Calculated properties

- double perovskite WCdBa2O6: HSE06 hybrid DFT calculated Eg (direct) 4.339 eV
- tetragonal LiAgBa2Te2F2 (P-4m2, no. 115): evGW@r2SCAN calculated Eg (direct) 3.699 eV, median energy of optical excitations 6.623 eV